At the r2SCAN+rVV10 on rescaled r2SCAN geometries level, N at an interstitial site in Al$_3$Sc intermetallic [Pm$\bar{3}$m] (ground-state configuration, N adjacent to 4 Al and 2 Sc, for NH$_3$ reacting to give dissolved N and free H$_2$) (remark: not checked against measurements) shows a solution energy E$_{sol}$ excluding zero-point energy of 0.23 eV and a ΔE$_{sol}$ (with r2SCAN ZPE correction) of -0.20 eV. According to B3LYP-D4/C-PCM, the transition state in the aqueous oxidation of the Si-Si bond of SiH(SiH3)(OH)-SiH3 (a cluster model of silicon) by H2O2 (3 further explicit waters, etchant at 1 mol/L, one-step oxidation; at this point: 2 Si-O bonds form, Si-Si breaks, O-O breaks and 2 H transfers) has a Si–Si distance to the leaving group of 2.477 Å, an imaginary frequency magnitude of 406 cm^-1, a d(Si–O) of the forming bond of 1.783 Å and an attack angle relative to the bond to the leaving group of 72 °. According to r2SCAN+rVV10, the reaction RuO4 → RuO3* + O* at a full inhibitor layer of HCOOH (bound by HCOOH → CHO2* + ½ H2; 6.7 per nm²) on clean Cu(111) (A = 1.48 nm² per cell) (remark: a surface atom is drawn up, over an unknown barrier; an unconfirmed saddle; the inhibitors move aside, over an unknown barrier) has a Ru–O distance of the forming or breaking bond in the activated complex of 2.52 Å, a Ru–Cu distance of the forming or breaking bond in the activated complex of 2.40 Å and an O–Cu distance of the forming or breaking bond in the activated complex of 1.88 Å. At the r2SCAN+rVV10 level, the etch step *MoOF2 + *F → MoOF3(g) (the Mo is an adatom, and takes F from the terrace) on F-covered Mo(110) (3.6 F atoms per nm² on the terrace) (surface area of 1.12 nm² per cell) (remark: not checked against measurements; a structure isn't fully relaxed) shows a reaction energy with the adsorbed products as the final state of 0.36 eV. According to harmonic transition-state theory on RPBE//rev-vdW-DF2, the reaction Rh(acac)(CO)2* → Rh(acac)(CO)* + CO* on Rh(111) precovered with 5.1 O per nm² (1.57 nm² cell, acac: acetylacetonate) (remark: may be too fast, as any rise to the separated fragments isn't counted) has a log₁₀ of the reaction probability per gas-surface collision at 300 °C, without blocking by the layer of -11.7. According to rev-vdW-DF2, the reaction TaF3* → TaF2* + F* on Al-terminated Al3Ta(110) has a Ta-F bond length in the transition state (breaking bond) of 2.82 Å, a magnitude of the TS imaginary frequency with the slab atoms held fixed of 70 cm^-1, a net QTAIM charge on the adsorbate in the transition state of -1.81 e and an E$_{ZPE}$(TS) − E$_{ZPE}$(IS) of -0.01 eV. According to LDA, anatase TiO$_2$:Pb (1 Pb replacing Ti, 1 O vacancy, 8-formula-unit cell) (most stable configuration found, fully relaxed cell, Cm symmetry, parent anatase axes a ≤ b) (remark: not checked against measurements; the anatase cell is partly reconstructed; an anion lies between two sites, so this means little; includes local shifts around the defects) has an avg. Ti polar shift ∥ a of 0.000 Å, a site-averaged Ti polar displacement δ$_b$ of 0.139 Å, an avg. Ti polar shift ∥ c of 0.145 Å and an ionic polarization calculated from formal charges of 38.7 μC cm⁻². According to ωB97M-V//ωB97X-D3(BJ), the electron-induced cleavage of a free LaH$_2$(NH$_2$) molecule into neutral LaH$_2$, the NH$_2$⁺ fragment ion and 2 outgoing electrons (remark: not checked against measurements) has a 0 K thermochemical limit for the reaction of 15.37 eV. According to r2SCAN+rVV10, AlMe2Cl adsorbed on bare C54-TiSi2(001) (molecular adsorption, coverage 0.64 nm⁻²) (remark: the thin slab distorts; the surface is metastable, as it has a lower form; at best metastable, as a reacted form is lower in r2SCAN+rVV10) has a shortest bond from adsorbate Al to surface Ti of 2.94 Å, a shortest bond from adsorbate Cl to surface Ti of 2.53 Å, a shortest bond from adsorbate C to surface Ti of 2.48 Å, a shortest bond from adsorbate Al to surface Si of 2.45 Å, a shortest bond from adsorbate H to surface Ti of 2.15 Å and a largest change in Al-Cl bond length on adsorption of 0.224 Å. At the r2SCAN level, the O atom (of those within 4 Å) whose 1s level changes most at an O vacancy (charge +2) in underdense amorphous InGaZnO$_4$ of density 5.53 g/cm³ (remark: such values missed their lab check; a learned potential made the glass; some sites include a lasting rearrangement of the glass) shows a size of the quadrupole coupling C_Q of ¹⁷O (mean over the 4 sites where it's bonded to 1 In, 1 Ga and 1 Zn) of 4.75 MHz and a size of the quadrupole coupling C_Q of ¹⁷O (mean over the 4 sites where it's bonded to 1 In, 1 Ga and 2 Zn) of 3.20 MHz. At the HSE06 level, interstitial F in rutile TiO2 [P42/mnm] shows a nearest-neighbour F–Ti distance, charge state -1 of 2.11 Å. At the LDA level, Gd/Sc co-doped Hf$_{0.5}$Zr$_{0.5}$O$_2$ (3.12/3.12 cat.%, antipolar o-phase, Pbca) with 1.56% of its O sites vacant for charge balance (fully relaxed, single Hf$_{15}$Zr$_{15}$GdScO$_{63}$ SQS) (remark: not checked against measurements) shows a min(a$_{pc}$, b$_{pc}$, c$_{pc}$) of 4.974 Å, an intermediate pseudocubic lattice constant of 5.036 Å and a length of the longest pseudocubic cell edge of 5.197 Å. According to LDA, polar orthorhombic (Pca21) ZrO2 with Al on 6.25% of the cation sites, compensating vacancies on 1.56% of the O sites and uncompensated vacancies on 3.12% of the O sites (stress-free, one quasi-random Zr30Al2O61 cell, uniform polarization reversal with oxygen crossing the cation planes, through Pbcm) (remark: not checked against measurements) has an energy barrier for polarization reversal of 130.1 meV per formula unit, a relative energy of the reversed state (initial state = 0, dopants not redistributed) of 52.7 meV per formula unit and a ½ΔP on switching, c-axis component of 70.4 μC cm⁻². According to CCSD(T)//PBE0-D3(BJ), the gas-phase reaction AlEt2Cl + HF → AlEtFCl + C2H6 (remark: not checked against measurements; the reactants first form a complex; the barrier from the reactants' complex may be much higher) has a one-step barrier height in enthalpy at 298 K with respect to the free reactants of -16.5 kJ mol⁻¹. According to ωB97M-V//ωB97X-D3(BJ), the gas-phase dissociation SiF2(NMe2)⁻ → SiF2 + NMe2⁻ (remark: not checked against measurements) has a ΔE$_{diss}$(0 K) of 3.27 eV. At the LDA level, wurtzite AlN with P on 8.33% of the anion sites (stress-free, Al48P4N44 cell) shows a piezoelectrically stiffened longitudinal sound velocity along the c axis of 10.76 km s⁻¹. According to HISS, Al on Hf's site in monoclinic HfO2 [P21/c] (net spin 2 μB at charge +1 and 1 μB at charge 0) (remark: the same atoms are lower as another defect; such values missed their lab check) has a photoluminescence linewidth at 0 K for recombination of a conduction-band electron with the defect in charge state +1 of 0.56 eV. According to ωB97M-V//ωB97X-D3(BJ), gaseous iBu (name: isobutyl radical) (remark: not checked against measurements) has a vertical IE of 8.17 eV, an adiabatic IE with rearrangement upon ionization of 6.35 eV and a vertical detachment energy (VDE) of the anion of 0.47 eV. At the transition-state theory on rev-vdW-DF2//r2SCAN+rVV10 level, the reaction O-[C3H9Si]* + HfCl4 → O-HfCl3* + [C3H9Si]Cl at a full inhibitor layer of (dimethylamino)trimethylsilane (bound by SiMe3(NMe2) + H* → SiC3H9* + C2H7N; 2.8 per nm²) on Cu$_2$O(100) surface bearing 5.6 bridging OH groups per nm², representing the native oxide of copper (1.43 nm² surface unit cell, gas-phase pressure of 10 Pa) (remark: not checked against measurements; other bonds change too; with estimated vibrations) shows a log₁₀ of the net reaction rate per surface site (s⁻¹) at 150 °C, side reactions ignored of -25.9, a log₁₀ of the net reaction rate per surface site (s⁻¹) at 250 °C, side reactions ignored of -21.2 and a log₁₀ of the net reaction rate per surface site (s⁻¹) at 350 °C, side reactions ignored of -18.1. According to r2SCAN on r2SCAN+rVV10 geometries, the reaction Si-O + HF → Si-F + H-O of one molecule with one Si-O bond in a-SiO$_2$ after densification (attack on Si bonded to 4 O, cleaving one typical 1.62 Å bond to O that bridges 2 Si at 139°) (remark: the same calculation in r2SCAN+rVV10 missed its lab check on reaction energies; the glass is a bond-switching model; the attacked bond doesn't fully break) has an energy of reaction from the separated gas molecule and glass, negative when energetically favored of 0.75 eV. At the HISS level, an O vacancy with added 2 H near the interface of amorphous HfO2 on amorphous SiO2 (0.3 Å into the amorphous HfO2 from interface 1) (remark: one site in one model; a lower structure may be missing; not checked against measurements) shows an energy released on binding 2 free H atoms at constant charge +2 of 4.60 eV and a total energy gain from adding 2 free H atoms, with the Fermi level in the middle of the gap of amorphous HfO$_2$ of 4.60 eV. According to optB88-vdW//rev-vdW-DF2, the splitting of surface-bound Si$_3$H$_8$ into adsorbed SiH$_3$SiH$_2$SiH$_2$ and one hydrogen adatom on the silicon-terminated (112) face of tetragonal MoSi$_2$ precovered with 12.1 oxygen atoms per square nanometer (in-plane cell area 1.24 nm²) (remark: the same calculation in rev-vdW-DF2 missed its lab check on clean surfaces' barriers; the surface itself rearranges; the layer has a lower arrangement that the search missed; may include a further rebuilding of the surface; the saddle is mainly another motion than the bond's breaking) has an activation energy (E$_a$) relative to the adsorbed reactant state of 0.91 eV and a reverse barrier referenced to the products adsorbed separately of 1.03 eV. According to r2SCAN+rVV10//rev-vdW-DF2, bond scission in adsorbed HfHN yielding HfH* + N* on the Hf/N termination of HfN(100) (remark: the same calculation in rev-vdW-DF2 missed its lab check; the program warned about an electronic state; the saddle has no imaginary mode on a rigid slab) has an activation energy (E$_a$) relative to the adsorbed reactant state of 2.92 eV. According to r2SCAN-D4/SMD//B3LYP-D4, Si–O bond scission in Si(OSiH$_3$)$_3$-OH, a molecular model of SiO$_2$, via acidic hydrolysis with H$_3$O⁺ in water (associative pathway, 3 additional explicit waters, etchant concentration 1 mol/L) (remark: this method missed its lab check; the change with temperature is unreliable; probably too high, as the hydronium must stay beside the bond) has a log10 of the Eyring rate constant per bond (s⁻¹) at 80 °C and 1 M etchant of -0.5 and a log10 of the Eyring rate constant per bond (s⁻¹) at 160 °C and 1 M etchant of 0.3.